crystal  space group  system  theory  remark  result
InGaNAs  P3m1  -  WC  -  density of states at the Fermi level 0.344 states/eV per atom; mean Fermi velocity 4.450 10⁵ m/s
rock salt CdTe  -  (001)-plane biaxial strain: +0.5%  r2SCAN  doubtful  density of states at the Fermi level 0.402 states/eV per atom